When HfMnNi₆ in P4/mmm, No. 123 is calculated with r²SCAN, the volume-normalised absorption cross-section of a small spherical particle in water over 400–700 nm is 10 μm²/μm³ and the volume-normalised absorption cross-section of a small spherical particle in water over 700–1350 nm is 3.7 μm²/μm³.
When Tl₃Mg₂PaSe₆ in C2/m, No. 12 is calculated with r2SCAN+rVV10, the electron effective mass at 13° from the normal to the ab plane is 30 m_e.
When Cs5Au2Po in I4/mcm is calculated with r²SCAN, the nearest-neighbour spacing d(Au–Au) is 2.88 Å, the dNN(Cs–Au) is 3.72 Å and the dNN(Cs–Po) is 4.00 Å.
When ScZr2Ti2 in P4/mbm is calculated with r²SCAN, the mean atomic volume is 21.3 Å³ per atom.
When BiSc₆O₁₂ in R-3, No. 148 is calculated with r²SCAN, the calculated Eg (with SOC) is 0.00 eV.
We ran r2SCAN+rVV10 on Y2GaTe in Cmcm and found that its Y 4d PDOS per atom integrated over occupied states is 2.1, its barycentre of the filled part of the Y 4d band referenced to the Fermi energy is -2.31 eV, its Ga 4s PDOS per atom integrated over occupied states is 1.1, its barycentre of the filled part of the Ga 4s band referenced to the Fermi energy is -6.19 eV, its Ga 4p PDOS per atom integrated over occupied states is 2.4 and its barycentre of the filled part of the Ga 4p band referenced to the Fermi energy is -1.86 eV.
We ran r2SCAN+U shifted to the HSE06 gap on K₄CoO₄ in P4₂/nmc, No. 137 and found that its long-wavelength refractive index is 1.79, its ε_inf is 3.20, its refractive index at a wavelength of 589 nm is 1.87, its birefringence in the long-wavelength limit is 0.017, its Δn(589 nm) is 0.021 and its Abbe value is 11.
We ran r²SCAN on Na4Cr3NpS8 in R-3m and found that its mn* parallel to the (001) plane is 0.68 m_e.
We ran r2SCAN+U on Ni₂CrSnO₆ in R3, No. 146 and found that its formation energy per atom is -1.64 eV per atom.
When TiNb₂Ge₂ in P4/mbm, No. 127 is calculated with r²SCAN (remark: metallic, and in good metals electrons carry most of the heat), the B/G is 1.63, the P-wave velocity VP is 6.47 km/s, the transverse wave speed cT is 3.76 km/s, the average sound velocity is 4.17 km/s, the ΘD is 489 K and the lower limit of lattice thermal conductivity is 1.2 W/m-K.
We ran r²SCAN on MgTa₃B₈ in P6/mmm, No. 191 and found that its average Mg Bader charge is 1.67 e, its average Ta Bader charge is 1.55 e and its average B Bader charge is -0.79 e.
We ran r2SCAN+rVV10 on Sr(NH₃)₂Cl₂ in C2/m, No. 12 and found that its electron density-of-states effective mass is 0.47 m_e, its effective conduction band density of states (300 K) is 8.2e+18 cm⁻³, its energy difference between the first and second conduction bands is 1.14 eV, its effective mass of a hole (m*h) is 3.1 m_e, its valence-band density-of-states effective mass is 4.7 m_e and its effective density of states in the valence band at room temperature is 2.5e+20 cm⁻³.